Simulation summary

Compound; Case; Theory; Remark; Change in adsorption energy relative to the clean surface (positive = weaker binding) [eV]
N2H4* on dmpd-precovered Ru(0001) (1.3 dmpd/nm²); 1.59 nm² cell, dmpd: 2,4-dimethylpentadienyl; RPBE//rev-vdW-DF2; "the same calculation in rev-vdW-DF2 missed its lab check on clean surfaces; the clean surface's cell may differ in width"; 0.35
HI adsorbed on Mo(110) with a precoverage of 1.8 CH2CHCHCH2 nm⁻²; simulation cell of 1.12 nm² in the surface plane; optB88-vdW//rev-vdW-DF2; "the same calculation in rev-vdW-DF2 missed its lab check on clean surfaces; an adsorbed state may be short-lived; the layer has a lower arrangement that the search missed"; 0.05
SiHI2 adsorbed on (111)-oriented, Ni/Si-terminated NiSi after prior adsorption of 8.6 CO per nm²; simulation cell of 1.16 nm² in the surface plane; rev-vdW-DF2; "this method missed its lab check on clean surfaces; the layer rearranges into a higher form than its reference, and a lower one may exist; an adsorbed state may be short-lived"; 1.77
atomic H adsorbed on Al/Sc-terminated Al3Sc(111) precovered with 2.5 acac per nm²; 2.03 nm² cell, acac: acetylacetonate; r2SCAN+rVV10//rev-vdW-DF2; "the same calculation in rev-vdW-DF2 missed its lab check on clean surfaces; the clean surface's cell may differ in width"; 0.14